Simulation summary

amorphous In-Zn-O with In:Zn = 1:1, O atom (neighbours In at 2.05 Å (which has 5 O), In at 2.09 Å (5 O), In at 2.18 Å (6 O); 2.54 Å from the defect) at an O vacancy (charge 0; the missing O was bonded to 4 In; nearest metals In at 1.9 Å, In at 2.1 Å, In at 2.2 Å, In at 2.4 Å and Zn at 3.5 Å)
functional: HSE06 ΔSCF on r2SCAN geometries
remark: not checked against measurements; a learned potential made the glass; it may ionize in a larger cell
O 1s BE shift vs. mean O BE of the defect-free film: -0.15 eV

amorphous multicomponent oxide with In, Ga and Zn cations in a mole ratio of 2:1:1, O atom (bonded to 2 In and 2 Zn at 1.98 to 2.29 Å), defect-free, quenched sample 5
functional: LAK on r2SCAN geometries
remark: such values missed their lab check; a learned potential made the glass
¹⁷O quadrupole coupling constant (C_Q): 0.82 MHz